- PbCd₂STe₂ [#156], substitutional Hg on the Cd site (Hg_Cd) (next to 4 Te), on 1 of 8 sublattice sites: RS-DDH computed largest spacing between adjacent energy levels near the Fermi level 1.511 eV, computed energy gap between occupied and unoccupied states 1.511 eV
- Sc₈TeSe₇ [#12]: r2SCAN meta-GGA DOS within ~0.4 eV of EF 0.552 states/eV per atom, mixing energy relative to ScTe and ScSe in the P63/mmc structure 24.56 meV/atom